First-principles data

DFT-r2SCAN predicts that a tetragonal FeLaSi(100) slab in P4/nmm (12.1 Å film) (remark: doubtful) has a surface energy of 1.5 J/m2.
DFT-PBEsol gives an orthorhombic ScSi2V(010) slab in Pmc2_1 (5.0 Å film) a surface energy of 2.0 J/m2.